First-principles data

I loss from SiBrI<sub>3</sub>* to give SiBrI<sub>2</sub>* and I* on the Si-terminated (10-11) facet of hexagonal-phase MoSi<sub>2</sub> | harmonic transition-state theory on optB88-vdW//rev-vdW-DF2 (remark: the same calculation in rev-vdW-DF2 missed its lab check on barriers) | log10 of the forward rate constant in s⁻¹ (200 °C): 7.9 | log10 of the forward rate constant in s⁻¹ (300 °C): 8.8 | log10 of the forward rate constant in s⁻¹ (400 °C): 9.5 | log10 of the reaction probability per collision from the gas (300 °C): -1.7
(0001)-oriented 4H-SiC with all top-layer Si atoms capped 1:1 by H, surface Si atom (bonded to 3 C, and to Mo of the adsorbate; level with the adsorbate-free surface's top heavy atom) beside the adsorbed product of the step Si-H* + MoO2Cl2 → Si-MoO2Cl* + HCl, coverage 1.02 per nm² | PBEsol ΔSCF on r2SCAN+rVV10 geometries (remark: its lab check passed, but had no case like this; the product may have lower forms) | core-level Si 2p3/2 binding energy (from the vacuum level of the adsorbate-free surface, calibrated to one measured line): 105.34 eV | core-level Si 2p3/2 binding-energy shift (relative to the substrate's own line): -0.24 eV
GaN(0001) surface with 75% of the surface Ga sites terminated by NH<sub>2</sub> and 25% by NH<sub>3</sub>, band of the N-H stretch of hydrogen-bonded NH3 bonded to Ga (the 2nd highest in wavenumber of 3 such; 3 modes per cell), 1.0 nm² cell | DFT-PBEsol (remark: not checked against measurements; the slab has an unscreened polarization field; rough, from few k-points) | infrared intensity (per cell, summed over both in-plane directions): 3900 km/mol
unsupported (001) nanosheet comprising 6 cationic layers of m-HfO<sub>2</sub> (P21/c), 2×1 cell, bare, doped with 1 La for Hf and 1 interstitial H per 53 Å² cell, dopants in the outermost cation layer | one-shot HSE06 on r2SCAN+rVV10 orbitals and geometries (remark: not checked against measurements) | solution energy (taking up hexagonal La2O3 and H2O and giving off monoclinic HfO2): -2.348 eV per La
quartz-type GeO<sub>2</sub>, B<sub>O</sub> defect | DFT (r2SCAN) | distance from the B atom to its nearest neighbour, O (charge +3): 1.33 Å | displacement of the B atom from the lattice site (charge +3): 2.87 Å | distance from the B atom to its nearest neighbour, O (charge +1): 1.34 Å | displacement of the B atom from the lattice site (charge +1): 2.54 Å | distance from the B atom to its nearest neighbour, O (charge -1): 1.30 Å | displacement of the B atom from the lattice site (charge -1): 0.24 Å
aqueous half-reaction [FeF3(H2O)3] + e⁻ ⇌ [FeF3(H2O)2]⁻ + H2O | PBE0-D3(BJ)/SMD//B3LYP-D4 with no outer waters and a literature proton hydration energy (remark: the same calculation in ωB97M-V/SMD missed its lab check; the method's mean absolute error on like measurements is 0.38 V) | standard reduction potential vs SHE: -0.10 V
glassy Si<sub>4</sub>O<sub>5</sub>N<sub>2</sub>, reaction Si-O + H2O → Si-OH + H-O of one molecule with one Si-O bond, at the bond with the lowest transition state found | r2SCAN on r2SCAN+rVV10 geometries (remark: barely checked against measurements; a learned potential made the glass; probably about 0.2 eV too low, to judge by coupled cluster on molecules) | activation barrier (from the molecule's lowest state beside the bond): 0.25 eV
isolated neutral Ru–Ru atom pair, lowest electronic state found, classical scattering by the repulsive part of the potential, by centre-of-mass energy | scalar-relativistic r2SCAN (remark: not checked against measurements) | momentum-transfer cross section (at 100 eV): 4.41 Å² | momentum-transfer cross section (at 300 eV): 2.99 Å² | momentum-transfer cross section (at 1000 eV): 1.78 Å² | momentum-transfer cross section (at 3000 eV): 0.968 Å²
the gas-phase dissociation GaF3(NCMe) → GaF2(NCMe) + F, NCMe: acetonitrile | PBE0-D3(BJ)//ωB97X-D3(BJ) (remark: not checked against measurements) | bond dissociation energy at 0 K: 5.46 eV
amorphous InGaZnO4 (cooled at 3 K/ps), O atom (bonded to 2 In, 1 Ga and 1 Zn; 2.32 Å from the defect) at an O vacancy (charge +2; the missing O was bonded to 1 In, 1 Ga and 2 Zn; nearest metals Ga at 1.9 Å, In at 2.1 Å, Zn at 2.5 Å, Zn at 2.5 Å and In at 3.7 Å) | DFT (r2SCAN) (remark: not checked against measurements; a learned potential made the glass; without the cell's charged background, about 0.2 eV higher per unit of positive charge; with the core hole its sign may differ) | initial-state O 1s binding-energy shift (relative to its element's mean in the defect-free film): 0.33 eV | initial-state O 1s binding-energy shift (relative to the same atom without the defect): 0.28 eV
interstitial H near the interface of pseudomorphic Si on Si0.75Ge0.25(001), 8.2 Å into the Si0.75Ge0.25 from interface 1, bonded to 2 Si at charge +1, bonded to 1 Si at charge -1, Fermi level at the VBM of Si0.75Ge0.25, against H2 molecules | DFT (r2SCAN) (remark: one site in one model; not checked against measurements) | formation energy (charge +1): 1.19 eV | formation energy (charge 0): 1.65 eV | formation energy (charge -1): 1.82 eV
pristine rutile SnO<sub>2</sub>(110), surface O atom (bonded to 2 Sn, and to Mo of the adsorbate; level with the adsorbate-free surface's top heavy atom) beside the adsorbed product of the step MoO2Cl2 → MoO2Cl* + Cl*, coverage 0.78 per nm² | r2SCAN ΔSCF on r2SCAN+rVV10 geometries (remark: its lab check passed, but had no case like this; the product may have lower forms) | core-level O 1s binding energy (from the vacuum level of the adsorbate-free surface, calibrated to one measured line): 536.71 eV | core-level O 1s binding-energy shift (relative to the substrate's own line): -0.23 eV | initial-state part of the O 1s shift (relative to the substrate's own line): -0.04 eV | final-state (screening) part of the O 1s shift (relative to the substrate's own line): -0.19 eV
Mo(110), with half a layer of O in threefold hollows (2×1), C atom (bonded to H and 2 C) of intact adsorbed acetylacetone (enol), coverage 0.89 per nm² | r2SCAN+rVV10 (remark: at best metastable, as a reacted form is lower) | bond length C-H: 1.08 Å | shortest bond length C-C: 1.39 Å | longest bond length C-C: 1.41 Å | height above the adsorbate-free surface's top heavy atom: 2.8 Å
NiAs-type CuSn | r2SCAN (VASP) (remark: not checked against measurements) | ballistic conductance per area (across the (0001) plane): 0.794 ×10¹⁵ S/m² | ballistic conductance per area (across the (10-10) plane): 0.827 ×10¹⁵ S/m² | ballistic conductance per area (across the (11-20) plane): 0.835 ×10¹⁵ S/m² | ballistic conductance per area (across the (10-11) plane): 0.794 ×10¹⁵ S/m² | ballistic conductance per area (mean over all planes): 0.802 ×10¹⁵ S/m²
an N dangling bond (backed by three Ga) near the interface of Si3N4 on the polar faces of GaN, 0.9 Å into the GaN from interface 2, the N face, (000-1), of GaN against Si3N4, total charge 0, reaction: N-H + H′2 → N-H′ + HH′ | hybrid DFT (HSE06) (remark: one path at one site in one model; more than one step, with one saddle converged; not checked against measurements) | forward barrier: 2.15 eV | reverse barrier: 1.47 eV
amorphous In-Ga-Zn oxide (In:Ga:Zn = 10:1:1), O atom (bonded to 3 In; 3.42 Å from the defect) at interstitial H (charge +1; as a hydroxyl; nearest metals Ga at 2.4 Å, In at 2.6 Å, In at 2.9 Å, In at 3.1 Å and In at 3.3 Å) | DFT (r2SCAN) (remark: not checked against measurements; a learned potential made the glass; includes a lasting rearrangement of the glass; without the cell's charged background, about 0.2 eV higher per unit of positive charge; with the core hole its sign may differ) | initial-state O 1s binding-energy shift (relative to its element's mean in the defect-free film): -0.40 eV | initial-state O 1s binding-energy shift (relative to the same atom without the defect): -0.05 eV
hydrogen adatom on free-standing single-layer 1T-SnSe<sub>2</sub> | dielectric-dependent range-separated hybrid r2SCAN (remark: a shallow level, mostly set by the cell's size; depends on the cell's size; such values missed their lab check) | transition level above valence band (+1/0): 1.61 eV | transition level below conduction band (+1/0): 0.75 eV | transition level relative to the vacuum level (+1/0): -5.43 eV
amorphous In-Ga-Zn oxide (In:Ga:Zn = 3:1:1), O atom (bonded to 2 In, 1 Ga and 1 Zn; 2.85 Å from the defect) (the lower in coupling of 2 such) at an O vacancy holding one H (charge -1; as H on metal; the missing O was bonded to 3 In; nearest metals In at 1.8 Å, In at 1.9 Å, In at 2.1 Å, Ga at 3.5 Å and In at 3.7 Å) | LAK on r2SCAN geometries (remark: such values missed their lab check; a learned potential made the glass; it may ionize in a larger cell; metals trap two of the electrons, and in HSE06 such forms are almost never as stable as charge +1) | quadrupole coupling C_Q of ¹⁷O: -2.07 MHz
the gas-phase reaction SeH2 → SeH + H | ωB97M-V//PBE0-D3(BJ) | bond dissociation enthalpy at 298 K: 322.4 kJ/mol | Gibbs energy of reaction at 298 K and 1 bar: 292 kJ/mol | Gibbs energy of reaction at 500 K and 1 bar: 271 kJ/mol | Gibbs energy of reaction at 700 K and 1 bar: 249 kJ/mol
amorphous In-Ga-Zn oxide (In:Ga:Zn = 4:2:3), Ga atom (bonded to 4 O; 3.78 Å from the defect) (the lower in shift of 2 such) at an O vacancy (charge 0; the missing O was bonded to 2 In and 1 Ga; nearest metals Ga at 1.4 Å, In at 1.8 Å, In at 2.3 Å, Zn at 2.7 Å and Zn at 3.4 Å) | DFT (r2SCAN) (remark: not checked against measurements; a learned potential made the glass; with the core hole its sign may differ) | initial-state Ga 1s binding-energy shift (relative to its element's mean in the defect-free film): 0.10 eV | initial-state Ga 1s binding-energy shift (relative to the same atom without the defect): -0.10 eV
α-cristobalite SiO<sub>2</sub>(101) surface with 4.9 single silanol groups per nm², O atom (in C3H9O3Si; bonded to C and O; accepting an H bond from O) of the adsorbed product of the step O-SiMe3* + O3 → O-SiMe2(CH2-OOOH)* (earlier: SiMe3(NMe2) binds at O-H and loses NMe2 as HNMe2), coverage 0.61 per nm² | PBEsol ΔSCF on r2SCAN+rVV10 geometries (remark: not checked against measurements; the product may have lower forms) | core-level O 1s binding-energy shift (relative to O bonded to O in gaseous O3): -2.24 eV
F_O in amorphous In-Ga-Zn-O (In:Ga:Zn = 1:4:1), Fermi level at the conduction band minimum, against ½F2 and ½O2 | HISS (remark: a learned potential made the glass; not checked against measurements; some of its traps are shallow in r2SCAN, and may ionise in a larger cell) | standard deviation over sites of the formation energy (charge -1): 0.36 eV
Al(N(CH3)2)2* + RhCl(PF3)2* → Al(N(CH3)2)2Cl* + Rh(PF3)2* on the Al/Rh-terminated RhAl(110) surface | optB88-vdW//rev-vdW-DF2 (remark: this method puts whole depositions too far uphill) | reaction energy (each species adsorbed separately): -1.17 eV
clean W(110) single-crystal surface, ordered monolayer of the phosphonic acid C4H11O3P (R-PO(OH)2 → RPO3H* + ½ H2, R = butyl), 4.04 molecules per nm², 2 per cell | BEEF-vdW on rev-vdW-DF2 geometries (remark: this kind of calculation missed its lab check; such changes were mostly too negative) | change in work function on coating: -2.85 eV
freestanding (001)-oriented tetragonal Hf<sub>0.5</sub>Zr<sub>0.5</sub>O<sub>2</sub> (P42/nmc) thin film with a thickness of 6 cation layers, indexed on a 3.6 × 3.6 × 5.2 Å cell, Hf and Zr in alternate planes, with 2 × (O added as a peroxide) on each face per 26 Å² cell | HSE06 on r2SCAN+rVV10 geometries (remark: not checked against measurements; the k-mesh can miss a band edge) | ionisation energy (mean of both faces): 8.85 eV | electron affinity (mean of both faces): 4.16 eV | calculated band gap (counting any surface states): 4.69 eV
V_O in a monoclinic-HfO<sub>2</sub>(001) stack between TaC(001) electrodes, 2.1 Å from the electrode's outer plane at interface 2, at a site bonded to 2 Hf + 1 Ta, 7.5×10¹³ per cm² | hybrid DFT (HSE06) (remark: one site in one model; includes another atom's leaving its site) | number of Bader electrons that the electrode gains from the defect: 1.35
SrZn<sub>11</sub> in I4<sub>1</sub>/amd, no. 141, r2SCAN structure | DFT-PBEsol | product ρλ of resistivity and mean free path (constant mean free path, along a): 22.5 ×10⁻¹⁶ Ω m² | product ρλ of resistivity and mean free path (constant mean free path, along c): 26.5 ×10⁻¹⁶ Ω m² | product ρλ of resistivity and mean free path (constant mean free path, from the conductivity's mean over directions): 23.7 ×10⁻¹⁶ Ω m²
La/Al co-doped SrTiO<sub>3</sub> perovskite (1 La replacing Sr and 1 Al replacing Ti per 4 f.u.), lowest arrangement found, (110) film clamped to the lattice of SrRuO3, space group P1, pseudocubic axes a ≤ b, single domain at 0 K and fixed strain | DFT-PBEsol (remark: the same calculation in r2SCAN+rVV10 missed its lab check; functionals disagree on how polar it is; for one orientation of the dopants; seems to include a switch that may be irreversible; the cell is polar, so this may be a frozen ferroelectric's response; r2SCAN+rVV10 missed a lab check of how strain shifts anatase's soft mode; omits the quantum motion that keeps real SrTiO3 non-polar) | polarization induced by 1 MV/cm (normal to the film, in the softer sense): 17.67 μC/cm² | energy density stored at 1 MV/cm (normal to the film, in the softer sense): 4.35 J/cm³
rearranged bare β-Ga<sub>2</sub>O<sub>3</sub>(010) after HBr adsorption to a coverage of 7.3 nm⁻², 1.37 nm² cell | RPBE//r2SCAN+rVV10 (remark: a rebuilt layer, which a real surface needn't reach) | shift of the vacuum level from the unmodified surface (against the potential deep in the slab): 0.41 eV
O vacancy near the Si(001)/SiO<sub>2</sub> boundary (model no. 2), 2.5 Å into the amorphous SiO2 from interface 1, at a site bonded to 2 Si, Fermi level at the VBM of Si, against O2 molecules | hybrid DFT (HSE06) (remark: one site in one model; not checked against measurements) | formation energy (charge +2): 8.37 eV | formation energy (charge +1): 7.94 eV | formation energy (charge 0): 5.86 eV
gas-phase ion-pair formation e⁻ + Rh(iPr-amd)(CO) → Rh(iPr-amd)⁻ + CO⁺ + e⁻, iPr-amd: N,N'-diisopropylacetamidinato | B2GP-PLYP-D3(BJ)//ωB97X-D3(BJ) (remark: not checked against measurements; a ground state's spin is unsure) | thermochemical threshold energy at 0 K: 16.34 eV
unsupported (111) nanosheet comprising 5 cationic layers of m-ZrO<sub>2</sub> (P21/c), with 4 HF taken up on each face per 49 Å² cell | r2SCAN+rVV10 (remark: not checked against measurements) | mean cation Bader charge in cation layer 1 (counted from the surface, mean of both faces): 2.72 e | mean cation Bader charge in cation layer 2 (counted from the surface, mean of both faces): 2.67 e | mean cation Bader charge in cation layer 3 (counted from the surface, mean of both faces): 2.67 e